DFT results

PET-OMat-S (machine-learned potential) run on Ir3Fe3Cu2 (space group Cmmm), -1.2% biaxial strain in the (001) plane finished: volume = 12.8 Å³ per atom